Computed values

According to r2SCAN meta-GGA, Sc12ZrAl3 (P4/mmm) has a number of 3d electrons per scandium atom in filled states of 1.8, an occupied Sc 3d band centre relative to E_F of -1.01 eV, a number of 4d electrons per zirconium atom in filled states of 3.4, an occupied Zr 4d band centre relative to E_F of -0.85 eV, a number of 3p electrons per aluminum atom in filled states of 2.8 and an occupied Al 3p band centre relative to E_F of -1.83 eV. At the r2SCAN meta-GGA level, BaSrAuGe3 (Fmmm) shows a number of 4p electrons per germanium atom in filled states of 3.4 and an occupied Ge 4p band centre relative to E_F of -2.92 eV.